First-principles data

r2SCAN gives B2 CdGd (remark: metallic, and in good metals electrons carry most of the heat) a Debye-averaged speed of sound of 1.88 km s⁻¹, a max. P-wave velocity VP over all directions of 3.66 km s⁻¹, a minimum acoustic velocity v_min over all propagation directions of 1.19 km s⁻¹, an acoustic impedance Z (polycrystal) of 27.7 MRayl and a Cahill's glass limit of the phonon thermal conductivity at room temperature of 0.41 W m-1 K-1.

r2SCAN predicts that WSrBa2O6 (C2/m) has a Debye-averaged speed of sound of 2.61 km s⁻¹, a max. P-wave velocity VP over all directions of 5.56 km s⁻¹, a minimum acoustic velocity v_min over all propagation directions of 1.57 km s⁻¹, an acoustic impedance Z (polycrystal) of 33.3 MRayl and a Cahill's glass limit of the phonon thermal conductivity at room temperature of 0.78 W m-1 K-1.